formula; space group; case; method; remark; result
SrCaIr2Fe2Ge4; C222, #21; -; r2SCAN meta-GGA; -; mean distance from Sr to its 16 nearest neighbours 3.303 Å
Ca2BiInS5; Cmc21; -; r2SCAN meta-GGA; -; hole mass (harmonic mean over directions) 0.618 m_e
Mg3Zn3S4Te2; P3m1, #156; -; PET-OMat-S (machine-learned potential); -; bulk modulus 48 GPa
MgCd4Se5; R3m, #160; -2.4% biaxial strain parallel to (0001); DFT-LDA; -; volume 26.5 Å³/atom
SrInAlTeSe3; Aem2, #39; -; r2SCAN meta-GGA; -; "mean electronic relative permittivity 5.881; long-wavelength refractive index (mean over directions) 2.425"
VNi; Pm-3m, #221; -; PET-OMat-S (machine-learned potential); without LO-TO splitting; highest zone-center phonon 179 cm-1
RhPt2Sn; P4/mmm, #123; uniaxial [110] strain of +2.4%; PET-OMat-S (machine-learned potential); -; volume 16.4 Å³/atom
Cs2Ag2HfS4; C222, #21; -; HSE06 hybrid DFT; -; theoretical band gap 2.99 eV